Calculated properties

Task: estimate the DFT-r2SCAN result for a Ga atom (bonded to 5 O; 3.96 Å from the defect) at an O vacancy (charge +2; the missing O was bonded to 2 In, 1 Ga and 1 Zn; nearest metals Zn at 2.5 Å, In at 2.5 Å, Ga at 2.7 Å, In at 2.8 Å and Zn at 3.1 Å) in amorphous InGaZnO4 (remark: such values missed their lab check; a learned potential made the glass).
Answer: ⁷¹Ga C_Q -5.2 MHz and asymmetry parameter η of the electric field gradient tensor 0.75